{"compound": "2D heterostructure ZrSe3/MoS2", "method": "HSE06 with r²SCAN's spin-orbit shift", "theoretical energy gap of the bottom layer [eV]": 2.07, "theoretical energy gap of the top layer [eV]": 1.22}